Simulation summary

Compound	Symmetry	System	Theory	Remark	Result
La2B3Cl	P-6m2	r2SCAN structure	r²SCAN+SOC	-	product of bulk resistivity and electron mean free path for current along a, with constant mean free path 46.4 ×10⁻¹⁶ Ω m²; resistivity–mean free path product for transport along c, constant-λ approximation 34.2 ×10⁻¹⁶ Ω m²; ρ·λ (constant-MFP model, with ρ taken as 3/Tr σ) 41.5 ×10⁻¹⁶ Ω m²
gaseous B(NMe2)	-	-	ωB97M-V//PBE0-D3(BJ)	-	ground-state spin multiplicity, M = 2S + 1 1
CH<sub>2</sub>* → CH* + H* over Ir(111) with a CH precoverage of 7.8 per nm²	-	in-plane cell area 1.03 nm²	harmonic transition-state theory on RPBE//rev-vdW-DF2	-	200 °C forward rate constant, log10(k/s⁻¹) 10.7; 300 °C forward rate constant, log10(k/s⁻¹) 11.1; 400 °C forward rate constant, log10(k/s⁻¹) 11.4; log10 of the backward rate constant in site⁻¹ s⁻¹ at 300 °C and unit coverages 9.0
clean RuAl(110) surface	-	surface Ru atom (bonded to 6 Al and 4 Ru, and to Cl and Ga of the adsorbate; 0.2 Å above the adsorbate-free surface's top heavy atom) beside reacted GaCl3 (split into ClGa (on Ru) and 2 × Cl (on Al and Ru)), 1.00 nm⁻² coverage	PBEsol ΔSCF on r²SCAN+rVV10 geometries	its lab check passed, but had no case like this; its calibration, in a metal, may not carry over; other products may be lower	Ru 3d5/2 BE (vs. E<sub>F</sub>, one-point calibration to experiment) 278.81 eV
Ge-substituted InP (F-43m, P-site dopant fraction 6.25%, dopant concentration 1.2×10²¹ cm⁻³)	-	periodically arranged neutral impurities, cell dimensions from r2SCAN+rVV10 for the undoped crystal, no spin-orbit interaction	TASK on r²SCAN geometries	the same calculation in HSE06 missed its lab check	absorption-edge blueshift 0.267 eV
a-InGaZnO<sub>4</sub> at a low density of 4.75 g/cm³	-	Zn atom (bonded to 4 O; 3.82 Å from the defect) at interstitial H (charge -1; as H on metal; nearest metals In at 1.8 Å, Ga at 3.0 Å, Ga at 3.0 Å, In at 3.0 Å and Zn at 3.1 Å)	r2SCAN	such values missed their lab check; a learned potential made the glass; usually not the lowest form at this charge; the sign means little, as η is near 1	C_Q (e²qQ/h) of ⁶⁷Zn 24.7 MHz; asymmetry parameter η of the electric field gradient tensor 0.92
abstraction PtF<sub>6</sub>(g) + H(g) → PtF<sub>5</sub>(g) + HF(g)	-	-	ωB97X-D3(BJ)	-	r(Pt–F) of the reacting bond in the first reactant 1.82 Å; Mayer's bond order for the reacting platinum-fluorine bond in the first-listed reactant 0.93; Hirshfeld atomic charge on platinum in reactant 1 1.05 e
isolated slab with 5 metal-atom layers built from bulk P21/c Hf<sub>0.5</sub>Zr<sub>0.5</sub>O<sub>2</sub> in the (111) orientation	-	layer-by-layer Hf/Zr alternation, 1 O per surface exchanged for Cl (2 Cl per O) in a 49 Å² cell	r²SCAN+rVV10	not checked against measurements	surface stress component parallel to the 7.29 Å lattice vector (positive = tensile) 3.50 N/m; surface stress σ<sub>s</sub> perpendicular to the 7.29 Å cell vector (negative if compressive) 1.89 N/m; magnitude of the surface stress f<sub>xy</sub> (x along the 7.29 Å cell edge) 1.29 N/m
Si(001)-(2×1):H surface, apart from the reacting sites	-	reaction Si2Cl6(g) → SiCl3* + SiCl3* (dissociative adsorption) at the two atoms of one dimer (bare Si and bare Si), A = 2.36 nm² per surface cell	r²SCAN+rVV10	-	Si–Si interatomic distance in the product geometry, shorter of the two new bonds 2.34 Å; length of the longer of the two new Si–Si bonds in the product 2.34 Å
Si_2O≡Si dangling bond near the interface in Si(001)/SiO<sub>2</sub>/HfO<sub>2</sub>	-	0.5 Å into the Si from interface 4, the lower (001) face of Si against SiO2, total charge 0, reaction: Si-H + H2S → Si-SH + H2	HISS + transition-state theory with a kT/h prefactor	one path at one site in one model; the products have a lower arrangement; not checked against measurements	log10 k<sub>r</sub> (s⁻¹, ZPE-corrected, T = 125 °C) -1.5; log10 k<sub>r</sub> (s⁻¹, ZPE-corrected, T = 400 °C) 4.6
amorphous SiO<sub>2</sub> bearing 4.1 silicon-bound CH<sub>3</sub> groups per square nanometer	-	surface Si atom (bonded to 2 O and C, and to Cl of the adsorbate; 1.9 Å below the adsorbate-free surface's top heavy atom) beside reacted BCl3 (split into CH3BCl2 (with CH3 from the slab, with no bond to the surface) and Cl (on Si)), 0.69 nm⁻² coverage	r²SCAN+rVV10	one small patch, and a learned potential made the glass; other products may be lower	minimum Si–O bond length 1.62 Å; longest Si–O bond length 1.64 Å; bond length d(Si-C) 1.83 Å; Si(surface)-Cl(adsorbate) bond distance 2.04 Å
wurtzite GaN	No. 186	Ge-for-N substitution (Ge<sub>N</sub>), charge 0, spin 1/2, about C1 symmetry, nucleus: Ga with 3 N at 1.95 Å and 1 Ge at 2.24 Å, 2.24 Å from the atom with the most spin	DD-PBE0 on HSE06 geometries	-	⁶⁹Ga nuclear quadrupole coupling eQV_zz/h -11.6 MHz; ∫(ρ↑ − ρ↓) dV over the atom's Voronoi cell 0.001 electrons
gaseous Se(NCO)2	-	name: bis(isocyanato)selenium	binary-encounter-Bethe (BEB) theory on Hartree-Fock orbitals with an ωB97M-V threshold	not checked against measurements	Maxwellian electron-impact ionization rate coefficient at T<sub>e</sub> = 2 eV 2.6e-16 m³/s; Maxwellian electron-impact ionization rate coefficient at T<sub>e</sub> = 3 eV 1.9e-15 m³/s; Maxwellian electron-impact ionization rate coefficient at T<sub>e</sub> = 5 eV 1.2e-14 m³/s; Maxwellian electron-impact ionization rate coefficient at T<sub>e</sub> = 10 eV 6.7e-14 m³/s
Al at the [1-210](10-12) STGB in hcp Ru (tilt axis [1-210], boundary plane (10-12))	-	areal solute density 1/0.69 nm⁻²	r2SCAN	only its sign was checked against measurements	Rice-Wang change in cleavage work per impurity atom (negative when embrittling), impurity left in place on cleavage -0.25 eV; areal change in separation energy caused by the solute, with no solute rearrangement to other sites on the fracture surface -0.06 J/m^2
pair of neutral Lu and Ir atoms in vacuum	-	lowest-lying state found, central collision (b = 0), energy in the centre-of-mass frame	scalar-relativistic ωB97M-V	not checked against measurements	r<sub>min</sub>(E = 300 eV) 0.977 Å; r<sub>min</sub>(E = 1000 eV) 0.757 Å; r<sub>min</sub>(E = 3000 eV) 0.577 Å
the gas-phase dissociation RuCp(CO)⁻ → RuCp⁻ + CO	-	-	ωB97M-V//ωB97X-D3(BJ)	not checked against measurements; a ground state's spin is unsure	ΔE<sub>diss</sub>(0 K) 2.76 eV